First-principles data

At the mBEEF level, the (11-20) surface of In2Al2P3As [P3m1] (10.1 Å film) (remark: doubtful: it includes the strain energy of another functional's geometry) shows a surface energy of 0.65 J/m².

At the LDA level, hexagonal AgAuCs2Te2 (11-20) [P-6m2] (4.7 Å slab) (remark: doubtful: it includes the strain energy of another functional's geometry) shows a surface energy of 0.36 J/m².

According to r²SCAN, rhombohedral AsCuSSi (11-20) [R3m] (7.5 Å slab) has a surface energy of 0.63 J/m².

According to HSE, orthorhombic InTi4 (010) [Immm] (3.9 Å slab) (remark: doubtful: it includes the strain energy of another functional's geometry) has a surface energy of 1.76 J/m².

At the r²SCAN level, orthorhombic AlBInP3 (010) [Imm2] (7.4 Å slab) shows a surface energy of 0.77 J/m².

According to r2SCAN+SOC, rhombohedral AgAu2RhSc4 (10-10) [R-3m] (4.1 Å slab) (remark: doubtful: it includes the strain energy of another functional's geometry) has a surface energy of 1.40 J/m².

At the r²SCAN level, rhombohedral Fe3MnNi (11-20) [R3m] (8.5 Å slab) (remark: doubtful: it includes the strain energy of another functional's geometry) shows a surface energy of 1.56 J/m².

According to MACE-MPA-0 (machine-learned potential), monoclinic Al2GaP2Sb (010) [Cm] (8.0 Å slab) has a surface energy of 0.61 J/m².

At the PET-OMAD-S (machine-learned potential) level, the (100) surface of TlInF3 [I4/mmm] (8.6 Å film) shows a surface energy of 0.27 J/m².

According to r²SCAN, tetragonal GaNbZr (100) [I4/mmm] (3.8 Å slab) has a surface energy of 2.16 J/m².

At the HSE level, trigonal Ga2LaMgNi2 (11-20) [P-3m1] (4.2 Å slab) (remark: doubtful: it includes the strain energy of another functional's geometry) shows a surface energy of 1.18 J/m².

At the r²SCAN level, cubic Cs2I6Po (111) [Fm-3m] (6.8 Å slab) shows a surface energy of 0.06 J/m².

According to LDA, monoclinic Cd2Mg2S3Se (010) [Cm] (8.2 Å slab) (remark: doubtful: it includes the strain energy of another functional's geometry) has a surface energy of 0.54 J/m².

At the HSE level, trigonal In2Sn7 (10-11) [P-31m] (8.5 Å slab) (remark: doubtful: it includes the strain energy of another functional's geometry) shows a surface energy of 0.38 J/m².

At the r2SCAN+D3(BJ)-ATM level, tetragonal Ga2YZn2 (100) [I4/mmm] (12.1 Å slab) (remark: doubtful: the cells may differ in a second way, such as a distortion that only some of them made, so their differences needn't come from the stated change) shows a surface energy of 1.27 J/m².

At the EAM (force field) level, orthorhombic AgAu (001) [Imma] (10.1 Å slab) shows a surface energy of 1.04 J/m².

At the rigid-ion Morse (force field) level, the (001) surface of MgSi2O5 [Cmcm] (4.8 Å film) shows a surface energy of 1.11 J/m².

At the GAM level, rhombohedral BiKSeTe (11-20) [R3m] (10.9 Å slab) shows a surface energy of 0.27 J/m².

At the rev-vdW-DF2 level, monoclinic Ba2N3Ta (001) [C2/c] (19.7 Å slab) (remark: doubtful: it includes the strain energy of another functional's geometry) shows a surface energy of 0.88 J/m².

According to GGA-PBEsol, tetragonal Ca4PbTe5 (110) [I4/mmm] (9.5 Å slab) has a surface energy of 0.34 J/m².

According to r2SCAN+rVV10, the (10-10) surface of BaNi2Si [P63/mmc] (13.9 Å film) has a surface energy of 1.52 J/m².

According to TM, tetragonal Ge2LaRu2 (100) [I4/mmm] (6.4 Å slab) (remark: doubtful: it includes the strain energy of another functional's geometry) has a surface energy of 2.12 J/m².

At the LDA level, hexagonal SnTi3 (0001) (9.4 Å slab) shows a surface energy of 1.80 J/m².

According to r2SCAN+SOC, orthorhombic Al5SrZn2 (010) [Immm] (11.0 Å slab) (remark: doubtful: it includes the strain energy of another functional's geometry) has a surface energy of 0.90 J/m².